Br₂GaI [C2/m] | HSE06+BSE | binding energy Eb of the lowest-energy direct exciton: 1.191 eV | energy of the lowest optically active exciton: 3.023 eV | index of refraction n at a wavelength of 589 nm accounting for electron-hole attraction: 2.127
Nb₂Sn₃S₁₀ (niobium tin sulfide) [C2/m], +1.5% [010]/[100] shear strain | r2SCAN+D3(BJ) (remark: doubtful) | hole conductivity effective mass (directional harmonic mean): 0.893 m_0
GaAl₂Sb₃ (gallium aluminum antimonide) [P3m1] | r²SCAN | VRH shear modulus G: 32.59 GPa | polycrystalline Young's modulus (Hill): 81.63 GPa | elastic stiffness c11: 102.8 GPa | elastic stiffness c12: 36.10 GPa | elastic stiffness c13: 24.04 GPa
CoGa₂ intermetallic [P4/mmm] | r²SCAN | a-axis length: 4.084 Å | unit-cell parameter c: 2.627 Å | theoretical density: 7.518 g/cm³ | average nearest-neighbor distance: 2.428 Å
LiCuGa2Se2S2 [C2] | r2SCAN+rVV10 | hole conductivity effective mass (directional harmonic mean): 0.739 m_0
VFeCo₆ intermetallic [P-6m2] | PBEsol (remark: doubtful) | net spin moment: 1.0 Bohr magnetons per atom
Cs₄MgCdGe₂ (cesium magnesium cadmium germanide) [C2/m] | r²SCAN | ⟨dNN⟩ (Ge site, 2-fold coordination): 2.606 Å
KHCl2 [I4/mcm] | r2SCAN+rVV10 | E − E(P21/m): -40.93 meV atom⁻¹